Calculated properties

Task: estimate the hybrid DFT (HSE06) result for a nanosheet of WTe2 (tungsten telluride) (180°-twisted bilayer, Te-on-W stacking) (remark: doubtful: the step to a band edge, which was taken from another method's bands, may not hold here).
Answer: ionisation energy 4.98 eV

Task: estimate the DFT (LDA) result for a nanosheet of NbS2 (niobium disulphide).
Answer: DOS near E_F (about ±0.2 eV) 0.646 states/eV per atom

Q: What does PBE+D3(BJ)+SOC give for a nanosheet of Sb2Te3 (antimony tritelluride)?
A: The computed band gap E_g is 0.48 eV.

Task: estimate the DFT (PBEsol) result for Co3SiGe (P-6m2) (SL with (m, n) = (1, 1)).
Answer: D_calc 7.654 g/cm^3, mean nearest-neighbour distance 2.255 Å, lattice parameter a 3.845 Å, unit cell dimension c 4.702 Å, average distance from Ge to its 3 nearest neighbors 2.220 Å and average distance from Si to its 3 nearest neighbors 2.396 Å